Crystal  Space group  System  Functional  Remark  Result
tetrafluoroethene  P2<sub>1</sub>/c, #14  -  r2SCAN+D3(BJ)  doubtful: two programs disagree under rVV10  volume 12.2 Å³/atom
La3AlC  Pm-3m  -  HSEsol  -  computed band gap 0.00 eV
Al<sub>2</sub>Ga<sub>3</sub>N<sub>3</sub>O<sub>3</sub>  Pmm2, #25  -  DFT (LDA)  -  volume 11.6 Å³/atom
InAuSb2  Cmmm  -  PET-MAD-S 1.6 (machine-learned potential)  -  formation energy -0.05 eV/atom
YSc<sub>3</sub>Hf<sub>4</sub>Ag<sub>4</sub>  Cm, #8  -  AM05  doubtful: it includes the strain energy of another functional's geometry  formation energy -0.13 eV/atom
Cs<sub>2</sub>PbZn<sub>2</sub>S<sub>4</sub>  C2/m, #12  -  M11  -  computed band gap 6.93 eV
CsSrInBr<sub>6</sub>  P312, #149  on the lattice of CsSrInCl6  vdW-DF3-opt2  -  computed band gap 2.57 eV
ZrSi2C3  Pmm2  -  MS-B86bl  doubtful: the gap is so narrow that the bands may be inverted  hole mass (harmonic mean over directions) 0.981 m_e
Ga<sub>7</sub>PAs<sub>6</sub>  I-4m2, #119  on the lattice of Ga7PSb6  HISS  -  computed smallest direct gap 0.264 eV
orthorhombic molybdenum monoboride  -  -  DFT (r2SCAN)  -  lowest optical phonon at the zone centre (negative if imaginary) 201.7 cm⁻¹
SrCd2Sn2  I4/mmm  -  DFT (PBEsol)  -  formation energy -0.34 eV/atom
SrLaO<sub>4</sub>  Cm, #8  -  hybrid DFT (HSE06)  -  density of states within about 0.2 eV of the Fermi level 0.445 states/eV per atom